When the (111) surface of L12 NiAu3 (space group Pm-3m) (4.6 Å film) is calculated with DFT (PBEsol) (remark: doubtful), the average DOS within approximately ±0.2 eV of the Fermi level is 1.008 states/eV per atom. We ran DFT (PBEsol) on tetragonal Mo2Co (space group I4/mcm, No. 140) and found that its a-axis lattice constant is 5.876 angstrom, its c-axis lattice parameter is 4.727 angstrom, its ρ_calc is 10.21 g cm⁻³, its nearest-neighbor distance averaged over all atoms is 2.464 angstrom and its shortest interatomic contact is 2.364 angstrom. When a (100) slab of monoclinic Fe2Co5 (space group C2/m, No. 12) (11.8 Å thick film) is calculated with DFT (PBE), the total magnetic moment per atom is 1.97 μB per atom. We ran DFT (PBE) on the (110) surface of fluorite-type Al2Cu (space group Fm-3m) (4.1 Å film) and found that its nearest-neighbor distance averaged over all atoms is 2.492 angstrom, its z_max − z_min of the slab's atomic positions is 2.136 angstrom and its shortest interatomic contact is 2.492 angstrom.